Calculated properties

pristine m-HfO2(001), ordered monolayer of the carboxylic acid C7H5F9O2 (R-COOH → RCOO* + H*, R = 1H,1H,2H,2H-perfluorohexyl, H* on a surface anion), 1.9 molecules per nm², 1 per cell | rev-vdW-DF2 (remark: includes a rearrangement of the surface) | number of gauche defects in the tails: 0 per cell | mean number of surface anchoring bonds: 2 per molecule | mean molecule–substrate oxygen–hafnium bond distance: 2.17 Å
bare tetragonal SrTiO3(001), TiO2-ended, ordered monolayer of the thiol C10H5F17S (R-SH → RS* + H*, R = 1H,1H,2H,2H-perfluorodecyl, H* on a surface anion), 1.65 molecules per nm², 1 per cell | rev-vdW-DF2 | number of gauche defects in the tails: 1 per cell | mean number of surface anchoring bonds: 2 per molecule | S(molecule)–Ti(surface) bond length: 2.35 Å | F(molecule)–Ti(surface) bond length: 2.45 Å
pristine NiAl(110), ordered monolayer of the alcohol C12H26O (R-OH → RO* + ½ H2, R = dodecyl), 4.33 molecules per nm², 1 per cell | rev-vdW-DF2 | number of gauche defects in the tails: 0 per cell | mean number of surface anchoring bonds: 2 per molecule | mean molecule–substrate oxygen–aluminum bond distance: 1.97 Å
pristine MgO(100), ordered monolayer of the thiol C12H26S (R-SH → RS* + H*, R = dodecyl, H* on a surface anion), 3.79 molecules per nm², 1 per cell | rev-vdW-DF2 (remark: protons moved, so the layer isn't quite the equation's product) | number of gauche defects in the tails: 0 per cell | mean number of surface anchoring bonds: 1 per molecule | S(molecule)–Mg(surface) bond length: 2.83 Å
pristine m-ZrO2(001), ordered monolayer of the alcohol C18H38O (R-OH → RO* + H*, R = octadecyl, H* on a surface anion), 2.48 molecules per nm², 2 per cell | rev-vdW-DF2 | number of gauche defects in the tails: 0 per cell | mean number of surface anchoring bonds: 2 per molecule | mean molecule–substrate oxygen–zirconium bond distance: 2.17 Å
clean Nb(110), ordered monolayer of the thiol C12H26S (R-SH → RS* + ½ H2, R = dodecyl), 4.34 molecules per nm², 1 per cell | rev-vdW-DF2 | number of gauche defects in the tails: 0 per cell | mean number of surface anchoring bonds: 4 per molecule | mean molecule–substrate sulfur–niobium bond distance: 2.59 Å
hydroxylated rutile SnO2(110), with 4.7 terminal OH and 4.7 bridging OH per nm², ordered monolayer of the silanetriol C18H40O3Si (O-H* + R-Si(OH)3 → O-Si(OH)2R* + H2O, R = octadecyl), 3.11 molecules per nm², 2 per cell | rev-vdW-DF2 (remark: sensitive to the slab's thickness; the silanes aren't cross-linked) | number of gauche defects in the tails: 0 per cell | mean number of surface anchoring bonds: 1 per molecule | mean molecule–substrate silicon–oxygen bond distance: 1.69 Å
bare Ir(111), ordered monolayer of the carboxylic acid C7H5F9O2 (R-COOH → RCOO* + ½ H2, R = 1H,1H,2H,2H-perfluorohexyl), 2.24 molecules per nm², 1 per cell | rev-vdW-DF2 | number of gauche defects in the tails: 0 per cell | mean number of surface anchoring bonds: 2 per molecule | mean molecule–substrate oxygen–iridium bond distance: 2.10 Å
4H-SiC(0001), with one OH on each top Si atom, ordered monolayer of the aminosilane C15H33NSi (O-H* + R-SiMe2(NMe2) → O-SiMe2R* + HNMe2, R = undec-10-enyl), 2.04 molecules per nm², 1 per cell | rev-vdW-DF2 (remark: on the hexagonally stacked one of this polytype's two terraces; the reference surface relaxed to a lower form) | number of gauche defects in the tails: 0 per cell | mean number of surface anchoring bonds: 1 per molecule | Si(molecule)–O(surface) bond length: 1.68 Å